Simulation summary

* cubic palladium silicide (space group Fm-3m), (311)-oriented surface, 11.9 Å thick layer: DFT (PBEsol) average DOS within approximately ±0.2 eV of the Fermi level 0.387 states/eV per atom
* Au2In3, (0001)-cut slab, about 13 Å thick, with palladium in place of the outermost indium: GAM average DOS within approximately ±0.2 eV of the Fermi level 0.378 states/eV per atom
* Ta2NbMo8 (space group C2/m), (001) surface, 20.5 Å film: MVS average DOS within approximately ±0.2 eV of the Fermi level 0.576 states/eV per atom
* hexagonal CaScB4 (space group P6/mmm), (11-20)-oriented surface, 6.3 Å thick layer: hybrid DFT (HSE06) average DOS within approximately ±0.2 eV of the Fermi level 0.140 states/eV per atom